Calculated properties

crystal  symmetry  functional  mean radius of the first coordination shell around the sulfur site [Å]
BiSbS<sub>3</sub>  Cc  PBE  2.754